{"formula": "LiNbO3-type ZnPbO3", "case": "neutral Pb vacancy defect (v_Pb), 40-atom cell, chemical potentials of the pure elements", "xc": "optB88-vdW", "remark": "doubtful: it includes the strain energy of another functional's geometry", "formation energy [eV]": 8.14}
{"formula": "NbIrCo4", "sg": "F-43m", "case": "neutral Ir-on-Co antisite defect (Ir_Co), 24-atom cell, chemical potentials of the pure elements", "xc": "DFT-r2SCAN", "formation energy [eV]": 0.31}
{"formula": "AlSbSe4", "sg": "C2/m", "case": "neutral Al interstitial, 36-atom cell, from the pure elements", "xc": "SevenNet-0 (machine-learned potential)", "remark": "doubtful: it includes the strain energy of another functional's geometry", "formation energy [eV]": -1.97}
{"formula": "SnGe3Te4", "sg": "Pm", "case": "neutral Sn vacancy, 32-atom cell, from the pure elements", "xc": "DFT-HSE06", "remark": "doubtful: it includes the strain energy of another functional's geometry", "formation energy [eV]": 0.84}
{"formula": "Mn3Ga2Al", "sg": "Cmmm", "case": "neutral Mn vacancy defect (v_Mn) (next to 4 Al, 4 Ga and 4 Mn), 36-atom cell, chemical potentials of the pure elements", "xc": "DFT-r2SCAN", "formation energy [eV]": 1.12}
{"formula": "Y4InS2", "sg": "P21/m", "case": "neutral Y self-interstitial (Y_i), 28-atom cell, chemical potentials of the pure elements", "xc": "DFT-PBEsol", "formation energy [eV]": 3.38}
{"formula": "MoCo3Si5", "sg": "I-4m2", "case": "neutral Si-on-Co antisite defect (Si_Co) (next to 8 Si), 36-atom cell, chemical potentials of the pure elements", "xc": "DFT-HSE06", "remark": "doubtful: it includes the strain energy of another functional's geometry", "formation energy [eV]": 2.13}
{"formula": "Ti3Ir2CuGaAl2", "sg": "Amm2", "case": "neutral Ga-on-Al antisite defect (Ga_Al), 27-atom cell, chemical potentials of the pure elements", "xc": "DFT-r2SCAN", "formation energy [eV]": 0.14}